DFT results

According to rMS-RPBEl, Y3ScIn4 (space group P4/mmm) (remark: doubtful: it includes the strain energy of another functional's geometry) has a formation energy of -0.6 eV/atom.
At the r2SCAN level, a neutral As-site vacancy in titanium zinc arsenide Ti₆ZnAs₂ (space group P31m) (pure-element reservoirs, 54-atom supercell) shows a ΔEf of 4.6 eV.